Simulation summary

When the gas-phase reaction RuF₅ + HCl → RuClF₄ + HF is calculated with r2SCAN-D4//ωB97X-D3(BJ) (remark: the same calculation in ωB97M-V missed its lab check on activation energies; the saddle lies below the separated products), the transition-state enthalpy relative to the free reactants at 298 K for the quartet pathway is -70.5 kJ/mol.

We ran RPBE + harmonic transition-state theory on rescaled r2SCAN geometries and vibrations on Ar<sub>i</sub> migration in trimolybdenum silicide (Pm-3n) (Ar partial pressure 1 bar, ideal dilute solution model, compounds not considered) (remark: not checked against measurements; the small cell strains the interstitial, raising its energy) and found that its log10 permeability in atoms/(m·s) at 100 °C is -174.0, its log10 permeability in atoms/(m·s) at 400 °C is -89.8 and its log10 permeability in atoms/(m·s) at 800 °C is -50.7.

When interstitial B at the 1/2⟨110⟩ edge dislocation in Ag (Fm-3m) (Burgers vector 1/2⟨110⟩, line along ⟨112⟩, glide plane (111), one defect per 9.9 Å of line) is calculated with RPBE on PBEsol geometries (remark: the same calculation in r2SCAN missed its lab check), the dislocation binding energy E<sub>b</sub> (E<sub>b</sub> > 0 means attraction) is 0.20 eV.

We ran r2SCAN ΔSCF on r2SCAN+rVV10 geometries on a C atom (in C2H6O2Sb; bonded to 2 H, O and C) of the adsorbed product of the step O-Sb(OEt)2* + H2O → O-Sb(OH)(OEt)* + EtOH (earlier: Sb(OEt)3 binds at O-H and loses OEt as EtOH) on α-cristobalite SiO2(101) with 4.9 single silanols per nm² (coverage 0.61 per nm²) (remark: its lab check passed, but had no case like this; the product may have lower forms; less sure, as electrons probably drifted into a level that the hole pulls down) and found that its C 1s BE (vs. E<sub>vac</sub> of the adsorbate-free surface, one-point calibration to experiment) is 292.31 eV.

When a freestanding (-111)-oriented monoclinic HfO<sub>2</sub> (P21/c) thin film with a thickness of 6 cation layers (2×1 lateral cell (87 Å²), no adsorbates, 2 substitutional Y at Hf sites and 1 V_O, dopants in the subsurface cation layer) is calculated with r2SCAN on r2SCAN+rVV10 geometries (remark: not checked against measurements; includes a move of the O vacancy to the surface), the dopant solution energy (bixbyite Y<sub>2</sub>O<sub>3</sub> consumed, monoclinic HfO<sub>2</sub> formed) is 0.578 eV per Y and the vacuum-level step change ΔΔE_vac (doped minus undoped, dopant side minus opposite side) is -0.34 eV.

When the reaction Ga* + 3 F* + 2 Zn(C2H5)2(g) → Ga vacancy + GaF(C2H5)2(g) + 2 ZnF(C2H5)(g) at a top Ga atom (originally bonded to 5 F) on non-crystalline GaF<sub>3</sub> (1.39 nm² slab cell) is calculated with r2SCAN+rVV10 (remark: this method missed its lab check on which materials etch; one site of one small amorphous model), the overall reaction energy per atom removed is 2.22 eV.

We ran r2SCAN ΔSCF on r2SCAN+rVV10 geometries on a C atom (in C5H16NSi2; bonded to 3 H and Si; one of 5 alike) of reacted SiMe3(NHSiMe3) (split into C5H16NSi2 (on Ru) and CH3 (on Ru)) on clean Ru(0001) (adsorption density 0.99 nm⁻²) (remark: not checked against measurements; other products may be lower) and found that its core-level C 1s binding-energy shift (relative to C bonded to 3 H and Si in gaseous SiMe3(NHSiMe3), after adding the adsorbate-free surface's work function) is -0.56 eV.

We ran LAK on r2SCAN geometries on an O atom (bonded to 3 In; 2.86 Å from the defect) at interstitial H (charge -1; as H on metal; nearest metals In at 1.8 Å, In at 2.0 Å, In at 3.1 Å, In at 3.2 Å and In at 3.2 Å) in amorphous In<sub>2</sub>O<sub>3</sub> (a-In<sub>2</sub>O<sub>3</sub>) (remark: such values missed their lab check; a learned potential made the glass; usually not the lowest form at this charge) and found that its electric quadrupole coupling constant C_Q of the O-17 nucleus is 5.18 MHz.

When an O atom (bonded to 1 Ga and 3 Zn; 2.71 Å from the defect) at interstitial H (charge +1; as a hydroxyl; nearest metals Zn at 2.5 Å, Ga at 2.5 Å, Zn at 2.5 Å, Zn at 2.6 Å and Ga at 2.8 Å) in amorphous Ga-Zn oxide (Ga:Zn = 1:1) is calculated with r²SCAN (remark: such values missed their lab check; a learned potential made the glass; includes a lasting rearrangement of the glass), the electric quadrupole coupling constant C_Q of the O-17 nucleus is -2.44 MHz and the asymmetry parameter of the nuclear quadrupole interaction is 0.81.

When ZrSiO<sub>4</sub> (amorphous) is calculated with r2SCAN on r2SCAN+rVV10 cells (remark: a learned potential made the glass), the static dielectric constant is 10.43 and the electronic dielectric constant is 3.29.

When Si-C bond cleavage of the SiF<sub>3</sub>-CH<sub>2</sub>F cluster by the OH⁻ anion in aqueous solution (pristine or plasma-exposed low-k film model) (3 additional explicit water molecules, 1 M etchant, associative mechanism) is calculated with PBE0-D3(BJ)/SMD//B3LYP-D4 (remark: this method missed its lab check; no saddle was found, so a constrained structure stands in for it), the ΔG‡(TS1) vs. separated reactants (Si–O formation + H transfer, 25 °C) is 35.6 kJ/mol.

When the etch step F(g) → F (on the site's own Si), with the surface's Ge-Si (the named bond) parted (the first reaction of F• near the Si-Ge back bond of (*Ge)2(*SiF)SiF; Ge in place of two of the site's Si neighbours) on silicon (100)-(2×1) with a single fluorine on each dimer atom (1.18 nm² slab cell) is calculated with HSE06-D3(BJ)//r2SCAN+rVV10 with a ωB97M-V cluster correction (remark: r2SCAN+rVV10 missed its lab check on barriers; a barrierless path may exist; a lower path may exist; another bond may react more easily; its electronic state is in doubt; semilocal DFT tends to lower or remove radicals' barriers; the etchant has already bound at the start; the path was followed in a higher electronic state; the saddle covers only part of the step; the saddle may be that of another motion), the reverse reaction barrier is 1.65 eV.